{"compound": "YLiS2", "space_group": "I41/amd", "system": "neutral Li interstitial, relative to the pure elements, supercell of 32 atoms", "method": "r2SCAN+rVV10", "defect formation enthalpy ΔH_f [eV]": 0.3}
{"compound": "In5CoY", "space_group": "P4/mmm", "system": "neutral In-on-Y antisite defect, relative to the pure elements, supercell of 28 atoms", "method": "LDA", "remark": "doubtful: it includes the strain energy of another functional's geometry", "defect formation enthalpy ΔH_f [eV]": 3.2}
{"compound": "Cu4RhTi", "space_group": "F-43m", "system": "neutral Ti-on-Rh antisite defect, relative to the pure elements, supercell of 24 atoms", "method": "SG4", "defect formation enthalpy ΔH_f [eV]": 0.7}
{"compound": "Sc4SiSe3", "space_group": "I4/mmm", "system": "neutral Si vacancy, relative to the pure elements, supercell of 32 atoms", "method": "MS-PBEl", "remark": "doubtful: it includes the strain energy of another functional's geometry", "defect formation enthalpy ΔH_f [eV]": 2.3}
{"compound": "Pt2Te3", "space_group": "R-3c", "system": "neutral Te interstitial, supercell size: 30 atoms, chemical potential limit: Te-rich", "method": "r²SCAN", "defect formation enthalpy ΔH_f [eV]": 2.5}
{"compound": "In6N4PAs", "space_group": "P3m1", "system": "neutral In vacancy (site 3 of 6), relative to the pure elements, supercell of 36 atoms", "method": "GGA-PBEsol", "defect formation enthalpy ΔH_f [eV]": 0.2}
{"compound": "KBr3", "space_group": "R-3m", "system": "neutral Br vacancy (4-fold site), supercell size: 32 atoms, chemical potential limit: Br-rich", "method": "HSE", "remark": "doubtful: it includes the strain energy of another functional's geometry", "defect formation enthalpy ΔH_f [eV]": 1.1}
{"compound": "VCuAg2Te4", "space_group": "P-42m", "system": "neutral Cu vacancy, relative to the pure elements, supercell of 32 atoms", "method": "r2SCAN-L", "remark": "doubtful: it includes the strain energy of another functional's geometry", "defect formation enthalpy ΔH_f [eV]": 0.6}